Fe3SnC (Pm-3m): theory against experiment

Lattice constant a
- calculated, DFT-PBEsol: 3.782 Å
- calculated, DFT-r2SCAN: 3.794 Å
- measured: 3.85 Å (fcc ordered ternary carbide, X-ray diffraction)
- measured: 3.86 Å (perovskite)
- measured: 3.867 Å (cubic antiperovskite)